Simulation summary

| Compound | Symmetry | Case | Functional | Remark | Result |
|---|---|---|---|---|---|
| tetragonal BaFe2As2 | I4/mmm | Co substituting for Fe, 10% Co | DFT (PBEsol) | - | cell parameter a 3.897 Å; cell parameter along the c axis 12.40 Å; average of the 4 shortest interatomic distances from the doping site 2.300 Å; volume change per atom -0.055 % |
| Al₆TaTi | P4/mmm, No. 123 | W_Ta defect, substitution level 1/4 | DFT (PBEsol) | - | electronic density of states near the Fermi level (within about 0.4 eV) 0.291 states/eV per atom |
| In2O3 | Pbcn | neutral O vacancy (site 1 of 2), 40-atom cell, O-rich | r2SCAN meta-GGA | - | formation energy E_f 4.2 eV |
| GaCl₂(001) surface | Pnna, No. 52 | 4.7 Å thick film | WC | doubtful: it includes the strain energy of another functional's geometry | E_surf 0.1 J/m² |